With r2SCAN+rVV10, we obtain for a single Mo adatom on W(110) with Al in a quarter of its top layer (remark: the added element's arrangement is assumed) a shortest distance to an W atom at the transition state of the lowest-barrier hop of 2.34 Å, a perpendicular height at the transition state for the most favourable hop, referenced to the clean surface's highest atom of 1.73 Å, a net atomic charge from Bader analysis at the saddle of the easiest hop of -0.36 e and a magnitude of the Hirshfeld atomic spin population N↑ − N↓ of the adatom at the easiest hop's saddle point of 1.96 Bohr magnetons.
With LAK on r2SCAN geometries, we obtain for an O atom (bonded to 2 In and 2 Zn at 2.00 to 2.29 Å) in amorphous oxide of In and Zn in the atomic ratio 1:3 (non-defective cell, melt-quench realization 3) (remark: such values missed their lab check; a learned potential made the glass) an electric quadrupole coupling constant C_Q of the O-17 nucleus of 1.61 MHz.
With HSE06 on r2SCAN+rVV10 geometries, we obtain for the perovskite phase of KTaO3 ((001) film at 0% biaxial strain, space group Pm-3m) (remark: not checked against measurements) a calculated energy band gap of 3.6 eV.
With HSE06-D3(BJ)//r2SCAN+rVV10 with a ωB97M-V cluster correction, we obtain for the reaction AsH3(g) + Cl* → AsH2* + HCl(g) (exchange with a surface group; the two bonds swap partners) at a surface Si atom on Cl/Si(001)-(2×1) surface (calculated in a cell of 2.36 square nanometers) (remark: not checked against measurements) a reaction barrier with respect to the adsorbed initial state of 1.28 eV, a TS energy relative to isolated reactants of 1.11 eV and a transition-state energy relative to the adsorbed products of 0.67 eV.
With r2SCAN+rVV10, we obtain for a 5-atom In cluster on Ru(0001) (lowest form found, unreacted with the surface) (remark: this method missed its lab check; a larger cell may hold a lower, longer shape; the program warned about an electronic state) a −E_form per atom of the adsorbed cluster, relative to isolated adatoms (positive = stable) of 0.13 eV and a detachment energy of one atom to an isolated adatom of 0.23 eV.
Calculations on Ag at the Si position in beta-trisilicon tetranitride (μ_tot(q = +1) = 4 μB, μ_tot(q = 0) = 3 μB) with HISS (remark: the spin is unsure; such values missed their lab check) yield a vertical PL energy, conduction band electron captured by the defect at q = +1 of 5.22 eV, a vertical excitation energy from the defect level to the CBM, initial charge state 0 of 6.61 eV and a vertical photoionization energy for hole emission from charge state +1 of 1.41 eV.
Calculations on a free-standing 1.84 nm thick (010) film of NiSi (Pnma) (11 atomic layers, with 3.5 O atoms/nm² adsorbed in an ordered layer on the top face, 300 K, current along [001]) with PBEsol on rescaled r2SCAN geometries (remark: not checked against measurements) yield a conductance per unit width in the ballistic limit (Fermi energy shifted by -0.2 eV) of 7.26 G₀/nm, a conductance per unit width in the ballistic limit (Fermi energy shifted by -0.1 eV) of 8.06 G₀/nm, a conductance per unit width in the ballistic limit (Fermi energy shifted by +0.1 eV) of 7.78 G₀/nm and a conductance per unit width in the ballistic limit (Fermi energy shifted by +0.2 eV) of 7.61 G₀/nm.
Calculations on the gas-phase reaction AlMe2Cl(CO) → AlMe2Cl + CO with PBE0-D3(BJ) (remark: this method missed its lab check) yield a bond dissociation enthalpy (BDE) at 298 K of 37.5 kJ/mol and an entropy change of the reaction at 298 K and 1 bar of 138 J/(mol K).
Calculations on the reaction Rh(EtCp)(chd)* → Rh(chd)* + (EtCp)* on Rh(211) (chd: 1,3-cyclohexadiene) with RPBE//rev-vdW-DF2 (remark: this method puts whole depositions too far uphill) yield a ΔrE for separately adsorbed species of -1.93 eV.
With r2SCAN+rVV10, we obtain for an N atom (bonded to 2 C and Si) of intact adsorbed SiH(NMe2)3 on bare amorphous InGaZnO4 (coverage 0.86 per nm²) (remark: one small patch, and a learned potential made the glass; at best metastable, as a reacted form is lower; a bond of the surface opens) a bond length d(N-C) of 1.45 Å, a bond length d(N-Si) of 1.73 Å and a height along the surface normal, measured from the adsorbate-free slab's topmost heavy atom of 2.0 Å.
Calculations on NH3 adsorbed on Br-precovered Mo(110) with 3.6 Br atoms per nm² (1.12 nm² of surface per periodic cell) with r2SCAN+rVV10//rev-vdW-DF2 (remark: the same calculation in rev-vdW-DF2 missed its lab check on clean surfaces) yield an adsorption energy E_ads (negative = bound) of -1.18 eV and a ΔΔE_ads vs. clean surface (positive = weaker binding) of 0.03 eV.
Calculations on a substrate-free HfO2 film 6 cation layers thick, cut parallel to the (001) plane of the monoclinic P21/c crystal (NH3 coverage of 2 per 26 Å² on each side) with r2SCAN+rVV10 (remark: not checked against measurements; the lowest empty level may be a vacuum state; sensitive to the arrangement of H; the k-mesh can miss a band edge) yield a mean electron affinity of the two faces of 0.58 eV and a calculated energy band gap (counting any surface states) of 3.8 eV.
With RPBE + Boltzmann transport with electron-phonon scattering, we obtain for 1T-iridium ditelluride (remark: the same calculation in r2SCAN missed its lab check; without dispersion, so weakly bound layers or chains may lie too far apart) a ρa(295 K), phonon-limited of 58.8 μΩ·cm, a ρc(295 K), phonon-limited of 131 μΩ·cm, an electron-phonon resistivity ρe-ph at 295 K (inverse of the orientationally averaged conductivity) of 72.1 μΩ·cm and an electron mean free path at 295 K, ρλ/ρph of 2.08 nm.
With r2SCAN+rVV10, we obtain for a substrate-free Hf0.5Zr0.5O2 film with a thickness of 8 cation layers, cut parallel to the (011) plane of the polar Pca21 crystal (spontaneous polarization along c, Hf/Zr/Hf/Zr plane sequence, top and bottom surfaces each with 3 HCl added per 37 Å²) (remark: not checked against measurements; it may have no barrier to the lower form; only metastable) a percent change in the distance between cation planes 7 and 8 with respect to the bulk (counting from the positively polarized surface) of 5.5 %.
With r2SCAN+rVV10, we obtain for Hf(NMe2)4 adsorbed on chlorinated rutile TiO2(110), with 2.6 terminal Cl and 2.6 bridging Cl per nm² (0.87 intact molecules per nm²) (remark: partly dissociated, with a bond stretched by over 18%; the gap nearly closes, so it's sensitive to the cell and method; at best metastable, as a reacted form is lower in r2SCAN+rVV10) a shortest bond length between an Hf atom of the adsorbate and an Cl atom of the surface of 2.65 Å, a shortest bond length between an N atom of the adsorbate and an Ti atom of the surface of 2.12 Å, a largest Hf-N bond length change upon adsorption of 0.381 Å, a largest C-N bond length change upon adsorption of 0.033 Å and a largest C-H bond length change upon adsorption of -0.011 Å.
With HSE, we obtain for an O vacancy with added H near the interface of SiO2 on the polar faces of 4H-SiC (0.9 Å inside the amorphous SiO2 layer from interface 1, which it forms with the Si face ((0001)) of 4H-SiC) (remark: one site in one model) a total spin magnetic moment (q = +1) of 0.00 Bohr magnetons, a minimum bond length at the H atom (H–Si bond), charge state +1 of 1.582 Å and an IAO charge on the hydrogen atom (q = +1) of -0.23 e.